DFT results

Within rev-vdW-DF2, intermetallic CoNiGa2 [P4/mmm] (P4/mmm-ordered, unlike-pair fraction 33%) (remark: doubtful: it includes the strain energy of another functional's geometry) is found to have an energy per atom referenced to the P4/mmm-ordered phase with 11% unlike pairs of 5.485 meV/atom.